Simulation summary

| Compound | Space group | System | Method | Remark | Surface energy [J/m2] | experiment |
|---|---|---|---|---|---|---|
| orthorhombic MgZnO<sub>2</sub> | Pmmn | (010) facet, 6.4 Å film | PBEsol | - | 0.88 | - |
| RbKCl2 | R-3m | (11-20) surface, 4.5 Å film | PBE | doubtful: it includes the strain energy of another functional's geometry | 0.30 | - |
| tetragonal KNaH<sub>2</sub> | P4/mmm | (110) facet, 10.3 Å film | PET-OMat-S (machine-learned potential) | - | 0.09 | - |
| dhcp Al | P63/mmc | (0001) surface, 4.7 Å film | LDA | doubtful: it includes the strain energy of another functional's geometry | 0.91 | Al (Fm-3m): mean surface energy = 0.98 J/m² (solid-vapor surface) |
| fcc La | - | (001) facet, 7.7 Å film | LDA | doubtful: it includes the strain energy of another functional's geometry | 0.82 | - |
| monoclinic CoPtNi | P2/m | (001) facet, 19.2 Å film | PBE | - | 1.37 | - |
| CuPt-ordered InGaAs2 | R3m | (11-20) surface, 6.2 Å film | PET-OMat-S (machine-learned potential) | - | 0.48 | - |
| Pt2Mo-type VNi2 | Immm | (010) surface, 8.9 Å film | LDA | - | 3.80 | - |
| cubic ZrN | - | (001) facet, 6.8 Å film | WC | doubtful: it includes the strain energy of another functional's geometry | 1.62 | - |
| trigonal Ga<sub>2</sub>InN<sub>3</sub> | P-3m1 | (10-10) facet, 5.3 Å film | PET-MAD-S 1.6 (machine-learned potential) | - | 2.06 | - |
| TiO2-II | Pbcn | (001) surface, 9.9 Å film | PBE | - | 0.95 | TiO2 (rutile, P42/mnm): mean surface energy = 2.2 J/m² (anhydrous surface) |
| tetragonal La<sub>2</sub>Ni<sub>2</sub>In | P4/mbm | (100) facet, 7.5 Å film | LDA | doubtful: it includes the strain energy of another functional's geometry | 1.28 | - |